Calculated properties

CdZn2Te3 in Cc, zinc-site vanadium, Wyckoff position 4a (0.0, 0.25, 0.5) / r2SCAN+rVV10 with HSE06 band edges / emission width at 300 K (electron capture at charge +1): 0.26 eV
Mg4CuGa in I422, (100) face, terminated by half a plane of CuGa over 2 Mg / DFT (r2SCAN) / work function: 4.02 eV
Bi2In4S9 in P-3c1, interstitial H, in the growth that favours it most / r2SCAN with HSE06 band edges / formation energy with Fermi level in mid gap: 0.86 eV
Lu0.75Gd0.25TaO4 in P2/c, random alloy / DFT (r2SCAN) / mean sizes of spin moments in atomic spheres (Gd): 6.86 μB